First-principles data

* amorphous InGaZnO4, O atom (neighbours Ga at 1.92 Å (which has 4 O), Zn at 1.97 Å (4 O), In at 2.13 Å (5 O), Zn at 2.25 Å (5 O); 2.48 Å from the defect) at an O vacancy (charge 0; the missing O was bonded to 3 In and 1 Ga; nearest metals Ga at 1.8 Å, In at 2.0 Å, In at 2.3 Å, In at 2.6 Å and Ga at 3.6 Å), 1 eV broadening, energy scale calibrated to ZnO's measured peak: r2SCAN with half a core hole (remark: not checked against measurements; a learned potential made the glass; it may ionize in a larger cell) peak absorption cross section at the oxygen K edge (1st peak out of 3) 0.71 Mb, σ$_{abs}$ at O K-edge peak 2 of 3 1.15 Mb, σ$_{peak}$ (O K-edge XAS, peak 3 of 3) 0.68 Mb
* gaseous SiHFClI, name: chlorofluoroiodosilane: r2SCAN-D4//ωB97X-D3(BJ) adiabatic IP 9.78 eV
* α-cristobalite SiO$_{2}$(101) with 4.9 Q³ silanols/nm², O atom (in Cl3H2HfO3Zr; bonded to H and Hf; accepting an H bond from O) of the adsorbed product of the step Hf-O-H* + ZrCl4 → Hf-O-ZrCl3* + HCl (earlier: HfCl4 binds at O-H and loses Cl as HCl, then H2O replaces the grafted group's Cl with OH, releasing HCl (three times)), coverage 0.61 × 10¹⁴ cm⁻²: PBEsol ΔSCF on r2SCAN+rVV10 geometries (remark: not checked against measurements; the product may have lower forms) ΔBE(O 1s) vs. gas-phase H$_{2}$O (reference O bonded to 2 H) -1.71 eV
* a-InGaZnO (In:Ga:Zn = 5:1:6), Zn atom (bonded to 5 O at 2.00 to 2.24 Å), defect-free, melt-quenched sample 4: r2SCAN with semicore states (remark: such values missed their lab check; a learned potential made the glass) ⁶⁷Zn quadrupole coupling C_Q (eQV_zz/h) 18.6 MHz
* the gas-phase reaction Ag(OMe) → AgH + HCHO: r2SCAN-D4//PBE0-D3(BJ) (remark: not checked against measurements) reaction enthalpy change, ΔH$_{rxn}$ (298 K) 47.0 kJ mol⁻¹
* gaseous Fe(OAc)2: PBE0-D3(BJ) Fe-O bond distance, center to ligand 2.051 Å, IAO net atomic charge on the central iron atom 1.36 e, q(Fe) of the central atom from Bader analysis 1.44 e
* substrate-free HfO$_{2}$ film with a thickness of 8 cation layers, cut parallel to the (011) plane of the polar Pca21 crystal, polarized along c, with OH⁻ and H⁺ bound to the positive and negative surfaces respectively, each at a coverage of 2 per 37 Å²: r2SCAN+rVV10 (remark: not checked against measurements; it may have no barrier to the lower form; sensitive to the arrangement of H; only metastable; the k-mesh can miss a band edge) EA (bulk band edge, positive polar face) 1.13 eV, electron affinity (EA) based on the bulk conduction band edge, on the face with negative polarisation charge 0.42 eV
* clean (0001) facet of Ru, reaction HfCpCl3 → C5H4Cl3Hf* + H* (by C-H scission; HfCpCl3 = trichloro(cyclopentadienyl)hafnium) at a full inhibitor layer of acetylacetone (enol) (bound by Hacac → C5H7O2* + ½ H2; 2.5 per nm²), 1.57 nm² surface unit cell: r2SCAN+rVV10 (remark: the inhibitors move aside, over an unknown barrier) C–H distance between the reacting atoms in the transition state 1.34 Å, H–Ru distance between the reacting atoms in the transition state 1.76 Å, C–Ru distance between the reacting atoms in the transition state 2.24 Å
* Ru(0001)/Rh(111) interface (hcp/fcc), listed from the bottom up, strained by up to 0.3%, each crystal's close-packed rows turned from the last one's by 22°: RPBE (remark: the same calculation in r2SCAN missed its lab check; an idealized interface) W$_{ad}$ of the Ru/Rh interface with Ru below 3.76 J m-2
* bare Mo(110), C atom (bonded to 2 H, C and Ru; one of 2 alike) of intact adsorbed tricarbonyl(2,3-dimethylbutadiene)ruthenium, coverage 0.89 per nm²: PBEsol ΔSCF on r2SCAN+rVV10 geometries (remark: not checked against measurements; at best metastable, as a reacted form is lower) core-level C 1s binding-energy shift (relative to C bonded to 2 H, C and Ru in gaseous Ru(dmbd)(CO)3, after adding the adsorbate-free surface's work function) -1.40 eV
* the gas-phase ion-pair formation e⁻ + SiH3(iPr) → SiH3⁻ + iPr⁺ + e⁻: CCSD(T)//ωB97X-D3(BJ) (remark: not checked against measurements) 0 K thermochemical threshold energy 9.47 eV
* wurtzite GaN with Sc on 50% of the cation sites, (0001) film at +3% biaxial strain, one quasi-random Ga24Sc24N48 cell, single domain: GGA-PBEsol (remark: not checked against measurements) elastic modulus C11 243 GPa, elastic modulus C12 141 GPa, elastic modulus C13 119 GPa, elastic modulus C33 114 GPa, elastic modulus C44 99 GPa
* otherwise hydrogen-covered silicon (110) face, band of the Si-H stretch of SiH bonded to three Si (2 modes per cell) at the reacting site before the step SiH2CH3* → SiH* + CH4(g) (at two bonded surface atoms (Si-SiH2CH3 and Si-H)), 1.3 nm² supercell: r2SCAN+rVV10 harmonic wave number of the lowest-energy mode in the band 2144 cm^-1, harmonic wave number of the uppermost mode in the band 2166 cm^-1
* Ag substitutional at the W site of freestanding single-layer 2H-WSe$_{2}$: dielectric-dependent range-separated hybrid r2SCAN (remark: such values missed their lab check) E(0/+1) - E$_{VBM}$ 0.54 eV, E$_{CBM}$ - E(0/+1) 2.03 eV, position of the +1/0 defect transition level relative to E$_{vac}$ -5.22 eV, E(−1/0) - E$_{VBM}$ 1.48 eV, E$_{CBM}$ - E(−1/0) 1.10 eV, position of the 0/-1 defect transition level relative to E$_{vac}$ -4.29 eV
* 1:2:5 reaction of gaseous MoO$_{2}$Cl$_{2}$, Si$_{2}$Cl$_{6}$ and H$_{2}$ yielding one formula unit of solid MoSi$_{2}$ plus 2 SiCl$_{3}$OH(g) and 8 HCl(g): CCSD(T) with measured sublimation enthalpies and rev-vdW-DF2's formation energy of the solid Δ$_{r}$H(298 K) -0.21 eV
* dissociative ionization of gaseous BiS by electron impact to give Bi + S⁺ + 2 e⁻: ωB97M-V//ωB97X-D3(BJ) (remark: not checked against measurements) 0 K thermochemical threshold energy 13.68 eV
* Cu (Fm$\bar{3}$m, No. 225), (111) cleavage with Ta replacing Cu atoms at the fracture plane, 1 Ta per 4 primitive in-plane unit cells (planar density 4.52 × 10¹⁴ cm⁻²), electrically neutral cell, fracture plane between layers initially 2.06 Å apart: r²SCAN unrelaxed E$_{sep}$ (opening δ = 2.2 Å) 2.966 J m-2, ideal work of separation (rigid, fully separated) 3.233 J m-2
* Si vacancy with added 4 H near the interface of nitrided SiO2 on 4H-SiC(11-20), 2.2 Å from interface 1, 4H-SiC side: r²SCAN (remark: one site in one model; the defect moves or rebonds away from this site; includes a wider rearrangement of the stack; not checked against measurements) E$_{bind}$(4 H) referenced to free atoms, positive for binding, q = +1 for both initial and final states 13.75 eV, E$_{bind}$(4 H) referenced to free atoms, positive for binding, q = 0 for both initial and final states 15.96 eV, binding energy (positive if bound) relative to 4 free H atoms (Fermi level at mid-gap of 4H-SiC) 15.89 eV
* Hf-alloyed SrTiO$_{3}$ perovskite with 6 Hf on the Ti sublattice per 8 formula units, one SQS supercell relaxed to zero stress, P21 symmetry, a$_{pc}$ ≤ b$_{pc}$ ≤ c$_{pc}$, monodomain, fixed-strain response at T = 0 K: r2SCAN+rVV10 with PBEsol's Born charges and ε∞ (remark: this method missed its lab check; the cell is polar, so this may be a frozen ferroelectric's response; omits the quantum motion that keeps real SrTiO3 non-polar) smallest principal static dielectric constant ε$_{s}$,min 29.8, median eigenvalue of the static permittivity tensor ε$_{s}$ 35.5, maximum principal static relative permittivity 46.9
* OH-terminated amorphous Al$_{2}$O$_{3}$ (7.2 OH nm⁻²), F atom (in ClF; bonded to Cl) of reacted ClF3 (split into ClFO (with O from the slab, with no bond to the surface) and 2 × F (on Al)), coverage 0.90 × 10¹⁴ cm⁻²: PBEsol ΔSCF on r2SCAN+rVV10 geometries (remark: its lab check passed, but had no case like this; one small patch, and a learned potential made the glass; the surface is metastable, as it has a lower form; other products may be lower; less sure, as electrons probably drifted into a level that the hole pulls down) binding energy E$_{b}$ of the fluorine 1s level with respect to the vacuum level of the surface without adsorbates (calibrated to one measured line) 690.61 eV
* surface step CH$_{3}$CH* + O* → CH$_{2}$CH* + OH* on the (211) face of iridium: r2SCAN+rVV10//rev-vdW-DF2 (remark: not checked against measurements) reaction energy E$_{rxn}$, non-interacting separate adsorbates -0.39 eV
* YAl$_{3}$N$_{4}$ (Cm, No. 8), arsenic on the nitrogen site, chemically ordered alloy, 2a site, 4 Al neighbors, mean bond length 2.02 Å: DD-RSH-CAM (remark: a lower state may be missing) E(+2/+3) - E$_{VBM}$ 0.88 eV, E$_{CBM}$ - E(+2/+3) 3.39 eV, E(0/+2) - E$_{VBM}$ 1.22 eV, E$_{CBM}$ - E(0/+2) 3.05 eV
* Sb-for-N substitution in a suspended h-BN monolayer: r2SCAN+rVV10 (remark: depends on the cell's size; a lower bound, as the guest's own compounds aren't counted; not checked against measurements) E^f[D^0] at the B-rich limit, with solid Sb as the Sb reservoir 3.75 eV, E^f[D^0] at the N-rich limit, with solid Sb as the Sb reservoir 6.44 eV